At the r²SCAN+rVV10 level, the reaction O-H* + MoOCl4 → O-MoOCl3* + HCl on non-crystalline Ta$_{2}$O$_{5}$ with 4.7 surface OH groups per square nanometer (1.27 nm² of surface per supercell) (remark: one patch of a glass that a learned potential made; other bonds change too; the slab has a lower form) shows a length of the new Mo-O bond in the product of 1.77 Å.